Simulation summary

When Zn-doped GaAlAs2 (P-4m2, 3.12% of Ga sites substituted, 3.4×10²⁰ cm⁻³) (ordered alloy, periodic array of neutral dopants, at the undoped r2SCAN lattice, no spin-orbit coupling) is calculated with TASK on r2SCAN geometries (remark: not checked against measurements), the energy of the conduction valley at Γ relative to the band edge (undoped host) is 0.161 eV, the change on doping in the energy of the conduction valley at Γ relative to the band edge is -0.003 eV, the energy of the conduction valley at 0.94 of the way from Γ to M relative to the band edge (undoped host) is 0.354 eV and the change on doping in the energy of the conduction valley at 0.94 of the way from Γ to M relative to the band edge is -0.009 eV.

We ran LAK on r2SCAN geometries on Cd-substituted GaAlAs2 (P-4m2, 12.5% of the Ga sublattice, dopant concentration 1.4×10²¹ cm⁻³) (ordered alloy, periodic array of neutral dopants, at the undoped r2SCAN lattice, no spin-orbit coupling) (remark: not checked against measurements) and found that its energy of the conduction valley at Γ relative to the band edge (undoped host) is 0.142 eV, its change on doping in the energy of the conduction valley at Γ relative to the band edge is 0.031 eV, its energy of the conduction valley at 0.94 of the way from Γ to M relative to the band edge (undoped host) is 0.247 eV and its change on doping in the energy of the conduction valley at 0.94 of the way from Γ to M relative to the band edge is -0.063 eV.

We ran LAK on r2SCAN geometries on GaAlAs2 (P-4m2) with Si on 12.5% of the Al sites (1.4×10²¹ cm⁻³) (ordered alloy, periodic array of neutral dopants, at the undoped r2SCAN lattice, no spin-orbit coupling) (remark: not checked against measurements) and found that its energy of the conduction valley at Γ relative to the band edge (undoped host) is 0.142 eV, its change on doping in the energy of the conduction valley at Γ relative to the band edge is -0.036 eV, its energy of the conduction valley at 0.94 of the way from Γ to M relative to the band edge (undoped host) is 0.247 eV and its change on doping in the energy of the conduction valley at 0.94 of the way from Γ to M relative to the band edge is 0.001 eV.